Simulation summary

* hafnium vanadium telluride Hf$_{2}$VTe$_{6}$ (#12): DFT-LDA net spin moment 0.17 μ_B/atom
* FeCo4Ni8 (C2/m), (100) surface, 11.7 Å film: BEEF-vdW (remark: doubtful: it includes the strain energy of another functional's geometry) surface energy γ 2.46 J/m^2